Calculated properties

When CdSnGeAsP(011) (space group #1) is calculated with r2SCAN+rVV10 (remark: perhaps lowered by a distortion), the surface energy is 0.65 J/m².

When the (10-10) surface of lanthanum platinum boride LaPt₂B (space group #180) is calculated with r2SCAN, the surface energy is 1.39 J/m².

When the (010) surface of Gd3ScTa12O36 (space group Cm) is calculated with r2SCAN (remark: may be polar), the surface energy is 1.75 J/m².

When the (101) surface of beryllium indium tin phosphide Be₁₅InSn₁₆P₃₂ (space group #81) is calculated with r2SCAN, the surface energy is 0.92 J/m².

When intermetallic AcSn₅(110) (space group #71) is calculated with r2SCAN (remark: perhaps lowered by a distortion), the surface energy is 0.55 J/m².

We ran r2SCAN on intermetallic V₃MnIr₄(110) (space group #65) and found that its surface energy is 2.80 J/m².

When the (100) surface of LiAgGa2Te4 (space group I-4) is calculated with r2SCAN+rVV10, the surface energy is 0.53 J/m².

When SrGeSe₂(100) (space group #26) is calculated with r2SCAN, the surface energy is 0.48 J/m².